Computed values

formula & symmetry & system & theory & remark & result \\
\hline
ScNb$_{2}$VB$_{4}$ (010) & Amm2, no. 38 & 6.6 Å film & DFT-PBE & - & work function 3.8 eV \\
CdO & F-43m & neutral H interstitial, 32-atom cell & DFT-PBEsol & - & largest shift of a host atom 0.584 Å \\
TiGe$_{2}$O$_{6}$ (001) & C2, no. 5 & 17.3 Å film & DFT-PBEsol & - & surface energy 0.7 J/m2 \\
CuMnAs & P4/nmm & (100) surface, 5.3 Å film & MACE-MPA-0 (machine-learned potential) & not the ground state & surface energy 0.8 J/m2 \\
Al$_{2}$O$_{3}$ & - & (0001)-oriented film, about 13 Å thick, with Ga for the outermost Al & DFT (LDA) & - & electron affinity 2.6 eV \\
Sc$_{2}$InGaO$_{6}$ (10$\bar{1}$0) & P$\bar{3}$m1, no. 164 & 11.7 Å film & rSCAN & - & ionization energy 5.7 eV \\
Fe$_{7}$NiB$_{4}$ & Amm2, no. 38 & - & DFT-PBE & - & mean distance from Fe to its 15 nearest neighbours 2.487 Å \\
K3P & P63/mmc & (0001) surface, 10.1 Å film & DFT-r2SCAN & - & calculated band gap 0.5 eV \\